{"compound": "FeTe3", "space_group": "P2_1/m", "method": "rev-vdW-DF2", "remark": "doubtful", "conventional unit cell angle β [°]": 106.9}
{"compound": "F", "space_group": "P2_1/c", "method": "rev-vdW-DF2", "conventional unit cell angle β [°]": 120.8}